Simulation summary

ordered AgAlSe0.5S1.5 [C2] was studied in HSE06, where its computed band gap equals 2.95 eV. Ag2HgSiSeS3 [Pc] was studied in HSE06, where its computed band gap equals 1.95 eV. Sr2HoNbO6 [Fm-3m] was studied in DD-r2SCANH (remark: 4f levels left out), where its computed band gap equals 5.51 eV. ordered Ag2AlBSe0.125S3.875 [P1] was studied in B3LYP, where its computed band gap equals 3.33 eV.